DFT-r2SCAN predicts that one N atom replacing one O atom in a-InGaZnO4 at a reduced density of 4.75 g/cm³ (O site, d(In–O) = 2.11, 2.14, 2.26 Å in the defect-free cell) (remark: a learned potential made the glass; not checked against measurements, and a related check on crystals missed; one site in one model) has an O-vacancy filling reaction energy vs. ½N2 (q_empty = 0, q_filled = -1, E_F at CBM, favorable below zero) of 0.86 eV and an O-vacancy filling reaction energy vs. ½N2 (q_empty = +2, q_filled = -1, E_F at CBM, favorable below zero) of 0.27 eV. DFT-HSE06 predicts that amorphous Ga2O3 with one O atom replaced by F (O site originally coordinated by four Ga atoms at 1.86, 1.94, 2.05 and 2.08 Å) (remark: a learned potential made the glass; not checked against measurements; one site in one model; a lower form of another sort isn't counted) has an O-vacancy filling reaction energy vs. ½F2 (q_empty = 0, q_filled = +1, E_F at CBM, favorable below zero) of -3.21 eV and an O-vacancy filling reaction energy vs. ½F2 (q_empty = +2, q_filled = +1, E_F at CBM, favorable below zero) of -4.43 eV. DFT-r2SCAN predicts that substitutional F at the O site in a-InGaZnO with In:Ga:Zn = 1:4:1 (on a threefold-coordinated O site with Ga (1.87, 2.10 Å) and In (2.18 Å) neighbors in the pristine host) (remark: a learned potential made the glass; not checked against measurements; one site in one model) has an O-vacancy filling reaction energy vs. ½F2 (q_empty = 0, q_filled = +1, E_F at CBM, favorable below zero) of -5.44 eV and an O-vacancy filling reaction energy vs. ½F2 (q_empty = +2, q_filled = +1, E_F at CBM, favorable below zero) of -4.61 eV. DFT-HSE06 predicts that substitutional F at the O site in a-InGaZnO with In:Ga:Zn = 3:1:1 (oxygen site, original nearest neighbors: Ga 1.87 Å, In 2.18 Å, In 2.25 Å, In 2.30 Å) (remark: a learned potential made the glass; not checked against measurements; one site in one model) has an O-vacancy filling reaction energy vs. ½F2 (q_empty = 0, q_filled = +1, E_F at CBM, favorable below zero) of -4.41 eV and an O-vacancy filling reaction energy vs. ½F2 (q_empty = +2, q_filled = +1, E_F at CBM, favorable below zero) of -4.58 eV. HISS predicts that F on O's site in amorphous In-Ga-Zn oxide (In:Ga:Zn = 1:1:2) (at an O site originally bonded to Zn at 1.92 Å, Zn at 1.95 Å, In at 2.11 Å) (remark: a learned potential made the glass; not checked against measurements; one site in one model) has an O-vacancy filling reaction energy vs. ½F2 (q_empty = 0, q_filled = +1, E_F at CBM, favorable below zero) of -4.22 eV and an O-vacancy filling reaction energy vs. ½F2 (q_empty = +2, q_filled = +1, E_F at CBM, favorable below zero) of -4.90 eV. DFT-r2SCAN gives F on O's site in amorphous In-Ga-Zn oxide (In:Ga:Zn = 10:1:1) (at an O site originally bonded to Ga at 1.86 Å, In at 2.18 Å, In at 2.24 Å, In at 2.28 Å) (remark: a learned potential made the glass; not checked against measurements; one site in one model; includes a lasting rearrangement of the glass) an O-vacancy filling reaction energy vs. ½F2 (q_empty = 0, q_filled = +1, E_F at CBM, favorable below zero) of -5.22 eV and an O-vacancy filling reaction energy vs. ½F2 (q_empty = +2, q_filled = +1, E_F at CBM, favorable below zero) of -4.57 eV. DD-PBE0 gives N on O's site in amorphous In-Zn oxide (In:Zn = 5:1) (mean over sites) (remark: a learned potential made the glass; not checked against measurements, and a related check on crystals missed; the sites that gave a value needn't be typical) an O-vacancy filling reaction energy vs. ½N2 (q_empty = +2, q_filled = -1, E_F at CBM, favorable below zero) of 1.35 eV and an O-vacancy filling reaction energy vs. ½N2 (q_empty = 0, q_filled = -1, E_F at CBM, favorable below zero) of 0.99 eV. HISS predicts that N on O's site in amorphous Ga-Zn oxide (Ga:Zn = 1:2) (at an O site originally bonded to Ga at 1.83 Å, Ga at 1.85 Å, Zn at 1.99 Å) (remark: a learned potential made the glass; not checked against measurements, and a related check on crystals missed; one site in one model) has an O-vacancy filling reaction energy vs. ½N2 (q_empty = 0, q_filled = -1, E_F at CBM, favorable below zero) of -1.32 eV and an O-vacancy filling reaction energy vs. ½N2 (q_empty = +2, q_filled = -1, E_F at CBM, favorable below zero) of -3.64 eV. DD-PBE0 predicts that amorphous In2O3 with one O atom replaced by F (O site, d(In–O) = 2.09, 2.10, 2.17 Å in the defect-free cell) (remark: a learned potential made the glass; not checked against measurements; one site in one model) has an O-vacancy filling reaction energy vs. ½F2 (q_empty = 0, q_filled = +1, E_F at CBM, favorable below zero) of -4.89 eV and an O-vacancy filling reaction energy vs. ½F2 (q_empty = +2, q_filled = +1, E_F at CBM, favorable below zero) of -4.57 eV. DFT-HSE06 predicts that the F dopant at the O site of amorphous In-Zn-O with cation ratio In:Zn = 1:5 (O site originally coordinated by four Zn atoms at 1.93, 1.99, 2.04 and 2.07 Å) (remark: a learned potential made the glass; not checked against measurements; one site in one model) has an O-vacancy filling reaction energy vs. ½F2 (q_empty = 0, q_filled = +1, E_F at CBM, favorable below zero) of -4.84 eV and an O-vacancy filling reaction energy vs. ½F2 (q_empty = +2, q_filled = +1, E_F at CBM, favorable below zero) of -3.97 eV. HISS gives substitutional F at the O site in a-InGaZnO with In:Ga:Zn = 2:1:3 (at an O site originally bonded to Ga at 1.84 Å, Zn at 2.00 Å, Ga at 2.15 Å, In at 2.18 Å) (remark: a learned potential made the glass; not checked against measurements; one site in one model) an O-vacancy filling reaction energy vs. ½F2 (q_empty = 0, q_filled = +1, E_F at CBM, favorable below zero) of -4.47 eV and an O-vacancy filling reaction energy vs. ½F2 (q_empty = +2, q_filled = +1, E_F at CBM, favorable below zero) of -4.80 eV. HSE06 (relaxed in HSE06) gives substitutional F at the O site in a-InGaZnO with In:Ga:Zn = 2:1:1 (on a threefold-coordinated O site with Ga (1.83, 1.84 Å) and Zn (2.03 Å) neighbors in the pristine host) (remark: a learned potential made the glass; not checked against measurements; one site in one model) an O-vacancy filling reaction energy vs. ½F2 (q_empty = 0, q_filled = +1, E_F at CBM, favorable below zero) of -4.57 eV and an O-vacancy filling reaction energy vs. ½F2 (q_empty = +2, q_filled = +1, E_F at CBM, favorable below zero) of -3.83 eV. DFT-HSE06 gives the F dopant at the O site of amorphous In-Ga-O with cation ratio In:Ga = 3:1 (mean across 3 sites, local environment of the replaced O: 1 × In + 2 × Ga) (remark: a learned potential made the glass; not checked against measurements; the sites that gave a value needn't be typical) an O-vacancy filling reaction energy vs. ½F2 (q_empty = 0, q_filled = +1, E_F at CBM, favorable below zero) of -4.44 eV. HISS predicts that substitutional N at the O site in a-InGaZnO with In:Ga:Zn = 2:1:2 (O site originally coordinated by two Zn at 2.03 and 2.08 Å and two In at 2.11 and 2.25 Å) (remark: a learned potential made the glass; not checked against measurements, and a related check on crystals missed; one site in one model) has an O-vacancy filling reaction energy vs. ½N2 (q_empty = 0, q_filled = -1, E_F at CBM, favorable below zero) of 0.19 eV and an O-vacancy filling reaction energy vs. ½N2 (q_empty = +2, q_filled = -1, E_F at CBM, favorable below zero) of 0.56 eV. DD-PBE0 predicts that substitutional N at the O site in a-InGaZnO with In:Ga:Zn = 4:1:1 (O site originally coordinated by four In atoms at 2.05, 2.18, 2.26 and 2.46 Å) (remark: a learned potential made the glass; not checked against measurements, and a related check on crystals missed; one site in one model) has an O-vacancy filling reaction energy vs. ½N2 (q_empty = 0, q_filled = -1, E_F at CBM, favorable below zero) of 0.84 eV and an O-vacancy filling reaction energy vs. ½N2 (q_empty = +2, q_filled = -1, E_F at CBM, favorable below zero) of 1.20 eV. DFT-r2SCAN predicts that the N dopant at the O site of amorphous In-Ga-O with cation ratio In:Ga = 1:1 (O site originally coordinated by two Ga at 1.82 and 2.01 Å and two In at 2.16 and 2.20 Å) (remark: a learned potential made the glass; not checked against measurements, and a related check on crystals missed; one site in one model; includes a lasting rearrangement of the glass) has an O-vacancy filling reaction energy vs. ½N2 (q_empty = 0, q_filled = -1, E_F at CBM, favorable below zero) of 0.88 eV and an O-vacancy filling reaction energy vs. ½N2 (q_empty = +2, q_filled = -1, E_F at CBM, favorable below zero) of 1.95 eV. DFT-r2SCAN predicts that substitutional Cl at the O site in a-InGaZnO with In:Ga:Zn = 4:2:3 (O site, d(In–O) = 2.07, 2.10, 2.17 Å in the defect-free cell) (remark: a learned potential made the glass; not checked against measurements; one site in one model) has an O-vacancy filling reaction energy vs. ½Cl2 (q_empty = 0, q_filled = +1, E_F at CBM, favorable below zero) of -2.21 eV and an O-vacancy filling reaction energy vs. ½Cl2 (q_empty = +2, q_filled = +1, E_F at CBM, favorable below zero) of -1.64 eV. HISS gives the Cl dopant at the O site of amorphous Ga-Zn-O with cation ratio Ga:Zn = 2:1 (O site originally coordinated by two Ga at 1.85 and 2.03 Å and two Zn at 2.12 and 2.15 Å) (remark: a learned potential made the glass; not checked against measurements; one site in one model) an O-vacancy filling reaction energy vs. ½Cl2 (q_empty = 0, q_filled = +1, E_F at CBM, favorable below zero) of -1.64 eV and an O-vacancy filling reaction energy vs. ½Cl2 (q_empty = +2, q_filled = +1, E_F at CBM, favorable below zero) of -2.94 eV. HISS predicts that the F dopant at the O site of amorphous In-Zn-O with cation ratio In:Zn = 2:1 (mean across sites) (remark: a learned potential made the glass; not checked against measurements) has an O-vacancy filling reaction energy vs. ½F2 (q_empty = +2, q_filled = +1, E_F at CBM, favorable below zero) of -4.44 eV. HISS predicts that the F dopant at the O site of amorphous In-Ga-O with cation ratio In:Ga = 2:1 (O site originally coordinated by two Ga at 1.92 and 1.93 Å and two In at 2.12 and 2.17 Å) (remark: a learned potential made the glass; not checked against measurements; one site in one model) has an O-vacancy filling reaction energy vs. ½F2 (q_empty = 0, q_filled = +1, E_F at CBM, favorable below zero) of -5.00 eV and an O-vacancy filling reaction energy vs. ½F2 (q_empty = +2, q_filled = +1, E_F at CBM, favorable below zero) of -5.03 eV. DFT-HSE06 predicts that the Cl dopant at the O site of amorphous In-Zn-O with cation ratio In:Zn = 1:2 (O site originally coordinated by two Zn at 2.02 and 2.04 Å and two In at 2.09 and 2.16 Å) (remark: a learned potential made the glass; not checked against measurements; one site in one model) has an O-vacancy filling reaction energy vs. ½Cl2 (q_empty = 0, q_filled = +1, E_F at CBM, favorable below zero) of -1.67 eV and an O-vacancy filling reaction energy vs. ½Cl2 (q_empty = +2, q_filled = +1, E_F at CBM, favorable below zero) of -1.13 eV. DFT-HSE06 gives substitutional Cl at the O site in a-InGaZnO with In:Ga:Zn = 5:1:3 (mean across sites) (remark: a learned potential made the glass; not checked against measurements; the sites that gave a value needn't be typical) an O-vacancy filling reaction energy vs. ½Cl2 (q_empty = 0, q_filled = +1, E_F at CBM, favorable below zero) of -1.40 eV and an O-vacancy filling reaction energy vs. ½Cl2 (q_empty = +2, q_filled = +1, E_F at CBM, favorable below zero) of -0.91 eV. HSE06 (relaxed in HSE06) gives N on O's site in amorphous In-Ga-Zn oxide (In:Ga:Zn = 5:1:6) (at an O site originally bonded to In at 2.14 Å, In at 2.20 Å, In at 2.21 Å) (remark: a learned potential made the glass; not checked against measurements, and a related check on crystals missed; one site in one model) an O-vacancy filling reaction energy vs. ½N2 (q_empty = 0, q_filled = -1, E_F at CBM, favorable below zero) of 1.72 eV and an O-vacancy filling reaction energy vs. ½N2 (q_empty = +2, q_filled = -1, E_F at CBM, favorable below zero) of 1.98 eV.